Simulation summary

H* on Si-terminated NbSi2(10-12) with Cl preadsorbed at a coverage of 3.9 nm⁻², 1.53 nm² surface supercell
functional: rev-vdW-DF2
closest H(ads)–Si(surf) contact: 1.52 Å

atomic H adsorbed on Si-terminated C54-TiSi2(111) precovered with 13.9 H per nm², 1.36 nm² surface supercell
functional: rev-vdW-DF2
remark: the surface itself rearranges; may include a further rebuilding of the surface
closest H(ads)–Si(surf) contact: 1.61 Å
closest H(ads)–Ti(surf) contact: 1.97 Å

adsorbed atomic H on Si-terminated, (112)-oriented tetragonal WSi2 predosed with Cl to a coverage of 8.0 × 10¹⁴ atoms/cm², 1.24 nm² surface supercell
functional: rev-vdW-DF2
remark: the surface itself rearranges; the layer rearranges into a lower form than its reference; may include a further rebuilding of the surface
closest H(ads)–Si(surf) contact: 1.58 Å

atomic H adsorbed on Ni/Si-terminated NiSi(111) precovered with 1.9 dmap per nm², 1.54 nm² cell, dmap: 1-dimethylamino-2-propoxide
functional: rev-vdW-DF2
remark: the layer rearranges into a lower form than its reference
closest H(ads)–Si(surf) contact: 1.51 Å